DFT results

Zr₃RuLiZn in I4/mmm, No. 139 by HSE06 → mean density of states in a window of roughly ±0.4 eV centred on EF 0.515 states/eV per atom, G_VRH 59.70 GPa, E_Hill 152.3 GPa, max. Γ phonon freq. (computed cell) 410.9 cm^-1, excess enthalpy over a mechanical mixture of P4/mmm Zr₃RuZn₂ and P4/mmm Zr₃RuLi₂ -44.63 meV/atom, Poisson's ratio (Voigt–Reuss–Hill average) 0.276
WTe₂ in P6̄m2, No. 187, isolated sheet, 2 layers by rev-vdW-DF2 → E_vac − E_VBM 4.8 eV